Simulation summary

DFT (r2SCAN) gives YbPd in Pnma a states at the Fermi level of 2.11 per eV per atom.
DFT (r2SCAN) predicts that VCrB$_4$ in Immm has a states at the Fermi level of 0.40 per eV per atom.
DFT (r2SCAN) predicts that YbRh6P4 in P-6 has a states at the Fermi level of 0.79 per eV per atom.
DFT (r2SCAN) gives LaPt$_3$Ge$_2$ in P6$_3$/mmc a states at the Fermi level of 0.45 per eV per atom.
DFT (r2SCAN) predicts that Y$_3$Fe$_7$Cu$_2$ in R$\bar{3}$m has a states at the Fermi level of 0.72 per eV per atom.
DFT (r2SCAN) gives CaPd$_8$Pt$_4$ in I4/mmm a states at the Fermi level of 1.11 per eV per atom.
r2SCAN+rVV10 predicts that Y6Sb3AsS2 in C2/m has a states at the Fermi level of 0.29 per eV per atom.
DFT (r2SCAN) predicts that YMgPdPt in F$\bar{4}$3m has a states at the Fermi level of 0.51 per eV per atom.
r2SCAN+rVV10 gives La$_8$Sb$_3$Te$_4$Se in R$\bar{3}$m a states at the Fermi level of 0.46 per eV per atom.
DFT (r2SCAN) predicts that AgPt$_2$O$_6$ in P$\bar{3}$1m has a states at the Fermi level of 0.59 per eV per atom.
r2SCAN+rVV10 gives Ca$_2$CuZn in R3m a states at the Fermi level of 0.58 per eV per atom.
DFT (r2SCAN) predicts that Mg$_4$PdAg$_5$ in C2/m has a states at the Fermi level of 0.30 per eV per atom.
DFT (r2SCAN) gives Ce3PdPt2InSn2 in Amm2 a states at the Fermi level of 0.71 per eV per atom.
DFT (r2SCAN) predicts that YHfPd$_2$ in R$\bar{3}$m has a states at the Fermi level of 0.70 per eV per atom.
DFT (r2SCAN) gives SrAu$_2$In$_4$ in Cmmm a states at the Fermi level of 0.31 per eV per atom.
DFT (r2SCAN) gives HfRuZn$_{11}$ in C2/m a states at the Fermi level of 0.37 per eV per atom.
DFT (r2SCAN) predicts that YSc$_2$MgAu$_4$ in R$\bar{3}$m has a states at the Fermi level of 0.45 per eV per atom.
DFT (r2SCAN) predicts that Mn$_2$Cu in P$\bar{1}$ has a states at the Fermi level of 0.36 per eV per atom.
DFT (r2SCAN) gives Sr3Mg7Ag2 in R-3m a states at the Fermi level of 0.65 per eV per atom.
DFT (r2SCAN) predicts that HfPd$_8$In$_2$ in C2/m has a states at the Fermi level of 0.44 per eV per atom.
DFT (r2SCAN) gives NbVC2 in R-3m a states at the Fermi level of 0.39 per eV per atom.
DFT (r2SCAN) gives TiMn in Pm$\bar{3}$m a states at the Fermi level of 0.87 per eV per atom.
DFT (r2SCAN) predicts that Pt$_3$Zn$_2$Ga in P$\bar{3}$m1 has a states at the Fermi level of 0.42 per eV per atom.
DFT (r2SCAN) predicts that RhPd$_6$Ag in C2/m has a states at the Fermi level of 0.98 per eV per atom.